We ran DFT (PBE) on Cs3KRb2Cl3Br3 (Cmm2, no. 35) (under biaxial strain of +2.4% in the (010) plane) and found that its V/N is 37.5 Å^3/atom.
We ran PET-OMAD-S (machine-learned potential) on AuIn2Sb2 (P-1, no. 2) (under biaxial strain of +0.75% in the (001) plane) and found that its V/N is 24.8 Å^3/atom.